A Cl atom (in Cl4Ta; bonded to Ta) of the adsorbed product of the step TaCl5 → TaCl4* + Cl* on clean Ir(111) (surface concentration Γ = 0.98 nm⁻²) was studied in RPBE ΔSCF on r2SCAN+rVV10 geometries (remark: not checked against measurements; the product may have lower forms), where its ΔE_B(Cl 2p3/2) + Φ(adsorbate-free surface), relative to the average over 5 Cl bonded to Ta in gaseous TaCl₅ equals -1.99 eV.
Within r2SCAN ΔSCF on r2SCAN+rVV10 geometries, a Cl atom (in Cl3H5HfN3Ti; bonded to Ti; accepting 2 H bonds from N) of the adsorbed product of the step Hf-N-H* + TiCl4 → Hf-N-TiCl3* + HCl (earlier: HfCl4 binds at N-H and loses Cl as HCl, then NH3 replaces the grafted group's Cl with NH2, releasing HCl (three times)) on β-Si3N4(0001) with 6.0 NH2 and 6.0 NH per nm² (coverage 0.67 per nm²) (remark: not checked against measurements; the product may have lower forms) is found to have a ΔBE(Cl 2p3/2) vs. Cl bonded to Ti in TiCl₄(g) of -4.76 eV, an initial-state contribution to the Cl 2p3/2 core-level shift relative to Cl bonded to Ti in gas-phase TiCl₄ of -3.80 eV and a final-state component ΔE_final of the Cl 2p3/2 shift from Cl bonded to Ti in TiCl₄ gas of -0.96 eV.
Within PBEsol ΔSCF on r2SCAN+rVV10 geometries, a Cl atom (bonded to Nb) of intact adsorbed NbCl5 on clean Ru(0001) (surface concentration Γ = 0.99 nm⁻²) (remark: not checked against measurements; a charge-transfer final state, so the main line may lie higher) is found to have a ΔE_B(Cl 2p3/2) + Φ(adsorbate-free surface), relative to the average over 5 Cl bonded to Nb in gaseous NbCl₅ of -3.11 eV.
A Cl atom (in ClMoO2; bonded to Mo) of reacted MoO2Cl2 (split into ClMoO2 (on Si) and Cl (on Si)) on bare Si(111) reconstructed 2×2 with adatoms and rest atoms (surface concentration Γ = 0.65 nm⁻²) was studied in HSE06 ΔSCF on r2SCAN+rVV10 geometries (remark: not checked against measurements; the real surface's full reconstruction is left out; other products may be lower), where its ΔBE(Cl 2p3/2) vs. Cl bonded to Mo in MoO₂Cl₂(g) equals -3.18 eV.